Pd2CuSn4 in C2/m
functional: HSE06
average volume per atom: 20.8 Å³ per atom

In5N3As2 in R-3m
functional: PET-OMat-S (machine-learned potential)
average volume per atom: 17.1 Å³ per atom

Ni3Cu in C2/m
functional: PBEsol
average volume per atom: 10.6 Å³ per atom

ordered Mg0.25Hg0.75Se0.25Te0.75 in R3m
functional: PBEsol
average volume per atom: 32.8 Å³ per atom

BiSbSSeTe in Pm
functional: r2SCAN+D3(BJ)
average volume per atom: 29.6 Å³ per atom

TaCrGaC in P-3m1
functional: PBEsol
average volume per atom: 12.4 Å³ per atom

ordered RbAlSe1.5S0.5 in Pm
functional: PBEsol
average volume per atom: 33.6 Å³ per atom

ordered MgS0.6Te0.4 in Immm
functional: HSE06
average volume per atom: 20.9 Å³ per atom

FrZnAs in P-6m2
functional: PBEsol
average volume per atom: 30.6 Å³ per atom

Ti3GaN in P4/mbm
functional: PET-OMat-S (machine-learned potential)
average volume per atom: 13.9 Å³ per atom

Ti8ZnSb2 in C2/m
functional: PBEsol
average volume per atom: 17.1 Å³ per atom

FePdSb4 in P21/c
functional: PBEsol
average volume per atom: 21.2 Å³ per atom

Ru4Ni3 in C2/m
functional: PET-OMat-S (machine-learned potential)
average volume per atom: 12.6 Å³ per atom

NiCo2Se4 in C2/m
functional: PET-OMat-S (machine-learned potential)
average volume per atom: 16.5 Å³ per atom

LiBaBi in P63/mmc
functional: HSE06
average volume per atom: 33.3 Å³ per atom

Ti3Cu2AgAl9 in R3
functional: EAM (force field)
average volume per atom: 18.2 Å³ per atom